Calculated properties

orthorhombic YMn2CP (Cmcm, No. 63) by r2SCAN → volume per atom 14.0 Å³/atom